pseudo-hollandite TlCr5S8 by r²SCAN → net magnetic moment μ 0.00 μB per atom
LiOsF6 in R-3 by r²SCAN → net magnetic moment μ 0.00 μB per atom
K3GdV2O8 in P2_1/m by r²SCAN → net magnetic moment μ 0.50 μB per atom
Sr4ScMoO8 in P2/m by r2SCAN+U → net magnetic moment μ 0.00 μB per atom
FeSn2(BO3)2 in C2/m by r2SCAN+U+rVV10 → net magnetic moment μ 0.00 μB per atom
scheelite-type europium(II) molybdate by r²SCAN → net magnetic moment μ 1.17 μB per atom
MgInCr4Se8 in F-43m by r²SCAN → net magnetic moment μ 0.91 μB per atom
Zn2GaV3O8 in R-3 by r2SCAN+U → net magnetic moment μ 0.00 μB per atom
Ba3Ti2TaO9 in P-3m1 by r2SCAN+U → net magnetic moment μ 0.07 μB per atom
KFeCl3 in Pnma by r2SCAN+U → net magnetic moment μ 0.00 μB per atom
CaVF5 in C2/c by r2SCAN+U → net magnetic moment μ 0.00 μB per atom
barium superoxide in P2_1/c by r²SCAN → net magnetic moment μ 0.40 μB per atom